DFT results

## WAlN2 (P3m1), (11-20) surface, 6.0 Å film
vdW-DF-C09 results
remark: doubtful: it includes the strain energy of another functional's geometry
surface energy σ: 1.80 J/m^2

## BeMgO2 (11-20) surface (P3m1, No. 156), 4.5 Å thick layer
MACE-MPA-0+D3(BJ) (machine-learned potential) results
surface energy σ: 1.18 J/m^2